Computed values

With r2SCAN+rVV10, we obtain for zirconium pentatelluride (ZrTe5) (Cmcm) a vibrational contribution to the free energy at 50 K of 19 meV/atom, a vibrational contribution to the free energy at 100 K of 12 meV/atom, a vibrational contribution to the free energy at 200 K of -18 meV/atom, a vibrational contribution to the free energy at 298 K of -58 meV/atom, a vibrational contribution to the free energy at 600 K of -228 meV/atom and a vibrational contribution to the free energy at 1000 K of -512 meV/atom.
Calculations on pabstite (BaSnSi3O9) with r2SCAN yield a vibrational contribution to the free energy at 50 K of 88 meV/atom, a vibrational contribution to the free energy at 100 K of 87 meV/atom, a vibrational contribution to the free energy at 200 K of 79 meV/atom, a vibrational contribution to the free energy at 298 K of 64 meV/atom, a vibrational contribution to the free energy at 600 K of -12 meV/atom and a vibrational contribution to the free energy at 1000 K of -164 meV/atom.
With r2SCAN+rVV10, we obtain for CsNaPH (P3m1) a vibrational contribution to the free energy at 50 K of 62 meV/atom, a vibrational contribution to the free energy at 100 K of 56 meV/atom, a vibrational contribution to the free energy at 200 K of 34 meV/atom, a vibrational contribution to the free energy at 298 K of 2 meV/atom, a vibrational contribution to the free energy at 600 K of -134 meV/atom and a vibrational contribution to the free energy at 1000 K of -371 meV/atom.
With r2SCAN, we obtain for wurtz-kesterite Ag2FeSiS4 a vibrational contribution to the free energy at 50 K of 39 meV/atom, a vibrational contribution to the free energy at 100 K of 34 meV/atom, a vibrational contribution to the free energy at 200 K of 15 meV/atom, a vibrational contribution to the free energy at 298 K of -15 meV/atom, a vibrational contribution to the free energy at 600 K of -145 meV/atom and a vibrational contribution to the free energy at 1000 K of -377 meV/atom.
Calculations on tribarium diantimonide (Ba3Sb2) (P-3m1) with r2SCAN+rVV10 yield a vibrational contribution to the free energy at 50 K of 12 meV/atom, a vibrational contribution to the free energy at 100 K of 2 meV/atom, a vibrational contribution to the free energy at 200 K of -34 meV/atom, a vibrational contribution to the free energy at 298 K of -81 meV/atom, a vibrational contribution to the free energy at 600 K of -273 meV/atom and a vibrational contribution to the free energy at 1000 K of -587 meV/atom.
Calculations on α′-FeCo with r2SCAN yield a vibrational contribution to the free energy at 50 K of 43 meV/atom, a vibrational contribution to the free energy at 100 K of 42 meV/atom, a vibrational contribution to the free energy at 200 K of 32 meV/atom, a vibrational contribution to the free energy at 298 K of 11 meV/atom, a vibrational contribution to the free energy at 600 K of -92 meV/atom and a vibrational contribution to the free energy at 1000 K of -288 meV/atom.
Calculations on sodium nickel fluoride (Na2NiF5) (C2/c) with r2SCAN+U yield a vibrational contribution to the free energy at 50 K of 51 meV/atom, a vibrational contribution to the free energy at 100 K of 49 meV/atom, a vibrational contribution to the free energy at 200 K of 37 meV/atom, a vibrational contribution to the free energy at 298 K of 16 meV/atom, a vibrational contribution to the free energy at 600 K of -87 meV/atom and a vibrational contribution to the free energy at 1000 K of -281 meV/atom.
Calculations on B1 strontium telluride with r2SCAN+rVV10 yield a vibrational contribution to the free energy at 50 K of 17 meV/atom, a vibrational contribution to the free energy at 100 K of 10 meV/atom, a vibrational contribution to the free energy at 200 K of -20 meV/atom, a vibrational contribution to the free energy at 298 K of -61 meV/atom, a vibrational contribution to the free energy at 600 K of -233 meV/atom and a vibrational contribution to the free energy at 1000 K of -521 meV/atom.
Calculations on CsSnF3 (Pnma) with r2SCAN yield a vibrational contribution to the free energy at 50 K of 30 meV/atom, a vibrational contribution to the free energy at 100 K of 23 meV/atom, a vibrational contribution to the free energy at 200 K of -1 meV/atom, a vibrational contribution to the free energy at 298 K of -37 meV/atom, a vibrational contribution to the free energy at 600 K of -187 meV/atom and a vibrational contribution to the free energy at 1000 K of -446 meV/atom.
With r2SCAN, we obtain for γ-orthorhombic boron a vibrational contribution to the free energy at 50 K of 129 meV/atom, a vibrational contribution to the free energy at 100 K of 129 meV/atom, a vibrational contribution to the free energy at 200 K of 128 meV/atom, a vibrational contribution to the free energy at 298 K of 124 meV/atom, a vibrational contribution to the free energy at 600 K of 88 meV/atom and a vibrational contribution to the free energy at 1000 K of -5 meV/atom.
Calculations on zirconium molybdate (ZrMo2O8) (Pmn21) with r2SCAN yield a vibrational contribution to the free energy at 50 K of 70 meV/atom, a vibrational contribution to the free energy at 100 K of 68 meV/atom, a vibrational contribution to the free energy at 200 K of 56 meV/atom, a vibrational contribution to the free energy at 298 K of 36 meV/atom, a vibrational contribution to the free energy at 600 K of -60 meV/atom and a vibrational contribution to the free energy at 1000 K of -241 meV/atom.
With r2SCAN+U+rVV10, we obtain for cesium chromium chloride (Cs3Cr2Cl9) (P63/mmc) a vibrational contribution to the free energy at 50 K of 29 meV/atom, a vibrational contribution to the free energy at 100 K of 23 meV/atom, a vibrational contribution to the free energy at 200 K of 0.0 meV/atom, a vibrational contribution to the free energy at 298 K of -34 meV/atom, a vibrational contribution to the free energy at 600 K of -180 meV/atom and a vibrational contribution to the free energy at 1000 K of -434 meV/atom.